We ran GGA-PBE on trigonal TiSiC2 (space group P3m1) and found that its K0 is 182 GPa.
We ran SevenNet-l3i5 (machine-learned potential) on monoclinic PtRuGeSi (space group Pm) and found that its K0 is 169 GPa.
We ran MACE-MPA-0 (machine-learned potential) on 2H-copper indium oxide and found that its K0 is 109 GPa.
When ScH2F (space group P4/mmm) (on the lattice of InH2F) is calculated with GGA-PBE, the K0 is 46 GPa.
When cubic LiAgTe (space group F-43m) is calculated with GGA-PBEsol, the K0 is 46 GPa.
We ran GGA-PBEsol on face-centered cubic gold and found that its K0 is 173 GPa. Experimentally, it has a bulk modulus of 173 GPa (fcc, 293 K, adiabatic, from elastic moduli).
When rhombohedral Co2Pd2Mn (space group R3m) is calculated with PET-OMat-S (machine-learned potential), the K0 is 145 GPa.
When AlIn2GaO6 (space group R3) is calculated with GGA-PBE, the K0 is 178 GPa.
We ran MACE-MPA-0 (machine-learned potential) on cubic CaIn (space group Pm-3m) and found that its K0 is 31 GPa.
We ran GGA-PBEsol on Zn3Hg3Se2Te4 (space group P3m1) and found that its K0 is 47 GPa.
When Li2VSe2 (space group P-4m2) is calculated with PET-OMat-S (machine-learned potential), the K0 is 29 GPa.
We ran GFN1-xTB (tight binding) on cubic aluminum phosphide and found that its K0 is 70 GPa. Measurements on it find a bulk modulus of 95 GPa.